| Compound | Symmetry | Functional | Critical strain at the ideal tensile strength [%] | Theoretical tensile strength along c [GPa] |
|---|---|---|---|---|
| Fe2Pt | I41/amd | DFT-r2SCAN | 20 | 22.5 |
| Ni2Mo3O8 | P63mc, no. 186 | r²SCAN+U | 14 | 23.4 |